Calculated properties

According to ωB97M-V//r2SCAN+rVV10, CH2/α-cristobalite SiO2(101), surface groups: 2.4 OSiMe3 nm⁻² + 2.4 OH nm⁻² (coverage 0.61 per nm², reacted: C2H5 (with CH3 from the surface, on Si)) (remark: not checked against measurements; one of several forms of this termination; other products may be lower) has a ΔE_ads, reactive, from the gas phase (exothermic < 0) of -4.50 eV. According to r²SCAN, a single interstitial B atom in a-WSi2 (relaxation started from the biggest holes in the network, averaged over sites) (remark: a learned potential made the glass) has a Bader charge of B at rest of -1.51 e, an atoms-in-molecules (AIM) volume of B at its stable site of 11.9 Å^3, a μ(B) at the equilibrium site of 0 Bohr magnetons and a separation of the boron atom from its closest neighbor in the relaxed state of 2.02 Å. According to r2SCAN ΔSCF on r2SCAN+rVV10 geometries, a Co atom (bonded to 7 C, and to Al of the surface) of intact adsorbed CoCp(CO)2 on bare AlN(10-10) surface (coverage 1.08 × 10¹⁴ cm⁻²) (remark: not checked against measurements; less sure for a transition metal in a compound) has a shift in Co 2p3/2 binding energy relative to 7-fold C-coordinated Co in gaseous dicarbonyl(cyclopentadienyl)cobalt of -0.85 eV, an initial-state part of the Co 2p3/2 shift (relative to Co bonded to 7 C in gaseous CoCp(CO)2) of 0.71 eV and a final-state (screening) part of the Co 2p3/2 shift (relative to Co bonded to 7 C in gaseous CoCp(CO)2) of -1.56 eV. At the r2SCAN ΔSCF on HSE06 geometries level, a Ga atom (bonded to 4 O at 1.82 to 1.90 Å; 3.8 Å from the defect's centre; 2.8 Å into the amorphous InGaZnO4 from the interface) at interstitial O (charge 0; 6.2 Å into the amorphous InGaZnO4 from the interface) in a stack of a-SiO2 on a-InGaZnO4 (remark: atoms' shifts narrowly missed their lab check; one small model of the interface; includes a wider rearrangement of the stack; atoms move off their sites) shows a Ga 2p core-level shift relative to the same atom in the defect-free structure of -0.01 eV. At the r2SCAN+rVV10//rev-vdW-DF2 level, Co(CO)4* → Co(CO)3* + CO* over CoSi(100) terminated by Co and Si, CO precoverage 3.4 nm⁻² (supercell area of 1.17 nm²) (remark: the same calculation in rev-vdW-DF2 missed its lab check on clean surfaces' barriers; only an estimate, as no saddle converged; the slab's lower magnetic state isn't used; the clean surface's value is doubtful) shows a ΔEa,app (covered − clean), with gas-phase reference states of 0.26 eV. According to rev-vdW-DF2, pyridine adsorbed on bare WC(0001), ending in W (non-dissociative adsorption, θ = 1.14 nm⁻²) (remark: the same calculation in r2SCAN+rVV10 missed its lab check) has an E_slab+ads − E_slab − E_ads,free of -2.83 eV. According to HSE06 on r2SCAN geometries, a Zn atom (bonded to 5 O; 3.88 Å from the defect) at an O vacancy with one H 2.9 Å away (charge -1; as H on metal; the missing O was bonded to 2 Ga and 1 Zn; the metals nearest to the vacant site are In at 2.1 Å, In at 2.1 Å, Zn at 2.2 Å, Zn at 3.3 Å and Ga at 3.4 Å) in a-In–Ga–Zn–O with cation ratio In:Ga:Zn = 2:1:2 (remark: such values missed their lab check; a learned potential made the glass; it may ionize in a larger cell; metals trap two of the electrons, and in HSE06 such forms are almost never as stable as charge +1; includes a lasting rearrangement of the glass) has a ⁶⁷Zn NQCC (C_Q) of -19.2 MHz. At the harmonic transition-state theory on RPBE//rev-vdW-DF2 level, cleavage of SiH2I2* into SiHI2* + H* on a δ-Ni2Si(100) slab (cell axes b < a < c) terminated by Ni and pre-covered by 5.7 I per nm² (supercell area of 1.05 nm²) (remark: an adsorbed state may be short-lived; the reactant is unbound in this method, so this means little) shows a log₁₀ of the forward rate constant kf (s⁻¹) at 200 °C of 10.7, a log₁₀ of the forward rate constant kf (s⁻¹) at 300 °C of 11.1 and a log₁₀ of the forward rate constant kf (s⁻¹) at 400 °C of 11.4. At the HSE06 level, Mn on Ga's site next to O on N's site in wurtzite GaN in P63mc (charge +1, spin 2, about Cs symmetry, nucleus: Ga with 4 N at 1.94 to 1.98 Å, 3.13 Å from the atom with the most spin, mean of 2 alike) (remark: the isotropic part lacks core polarization) shows a smallest-magnitude principal value of the ⁶⁹Ga hyperfine tensor of 8.16 MHz, a ⁶⁹Ga A-tensor eigenvalue of intermediate magnitude of 8.46 MHz and a gallium-69 hyperfine parameter along the principal axis of strongest coupling of 10.2 MHz. According to r2SCAN+rVV10 on rescaled rev-vdW-DF2 geometries, outward diffusion of O at the Co/Si-terminated CoSi2(110) surface (the most weakly bound atom of an adsorbed layer of 9.9 O atoms/nm² (8 per cell), with the others left on the surface, from its most stable site 2.15 to 4.3 Å deep to that up to 2.15 Å deep) (remark: not checked against measurements) has an overall classical barrier height (ZPE excluded) of 0.66 eV. According to r²SCAN, an O atom (bonded to 4 In; 2.98 Å from the defect) at an O vacancy holding one H (charge +1; as H on metal; the missing O was bonded to 3 In; nearest metals In at 2.1 Å, In at 2.3 Å, In at 2.4 Å, Zn at 3.1 Å and In at 3.8 Å) in amorphous indium zinc oxide with an atomic In:Zn ratio of 5:1 (remark: such values missed their lab check; a learned potential made the glass) has a nuclear quadrupole coupling constant C_Q of ¹⁷O of -2.46 MHz and an electric-field-gradient (EFG) asymmetry η of 0.61. At the r2SCAN+rVV10 level, the etch step (*Ge)(*Si)SiCl2 + Cl(g) → (*Ge)SiCl3 + *Si• (Cl• breaking the Si-Si back bond; once the site has reacted with 1 Cl2) on Si0.5Ge0.5(100)-(2×1) slab with every dimer atom bonded to a single Cl (1.22 nm² supercell) (remark: this method missed its lab check on barriers; includes the strain of a crowded layer; no saddle was found; one random arrangement of the alloy; semilocal DFT tends to lower or remove radicals' barriers; the barrier from the intact adsorbed state is unknown; the path was followed in a higher electronic state) shows an activation barrier relative to the initial state of 0.00 eV. According to r2SCAN on HSE06 geometries, Cu at the Sn position in rutile O2Sn in P4_2/mnm, No. 136 (charge 0, spin 3/2, about C2v symmetry, nucleus: Sn with 6 O at 2.05 to 2.08 Å, 3.58 Å from the atom with the most spin, mean of 2 alike) (remark: the ground state is unsure) has a spin density integrated over the atom's Voronoi cell of 0.001 electrons. At the PBE0-D3(BJ)//ωB97X-D3(BJ) level, the gas-phase abstraction Ru(cymene)(chd) + CH3 → Ru(cyclo[C(C(CH3)2)CHCHC(CH3)CHCH])(chd) + CH4 (chd: 1,3-cyclohexadiene, cymene: p-cymene) (remark: the same calculation in ωB97M-V missed its lab check on activation energies) shows a 298 K activation enthalpy for the doublet channel measured from the separated-reactant asymptote of 15.4 kJ mol⁻¹. At the HSE06 on r2SCAN geometries level, an In atom (bonded to 6 O at 2.07 to 2.64 Å) in a-In–Ga–Zn–O with cation ratio In:Ga:Zn = 3:1:1 (sample 8, generated by quenching, no defect introduced) (remark: such values missed their lab check, which had only other elements; a learned potential made the glass) shows a ¹¹⁵In quadrupole coupling C_Q (eQV_zz/h) of 224 MHz. According to a mean-field microkinetic model on rev-vdW-DF2 (worse than guessing on published processes), thermal ALD of rhodium on Rh(100) with [RhCl(PF3)2]2 as the precursor and CH3OH as the co-reactant (doses: 10 Pa for 2 s then 100 Pa for 10 s, with 5 s purges) (remark: this model missed its lab check; rests on which adsorbates are assumed to crowd each other; the window has gaps) has an ALD window lower temperature limit, 50–400 °C scan of 75 °C and an upper temperature limit of the ALD window (scanned from 50 to 400 °C) of 325 °C.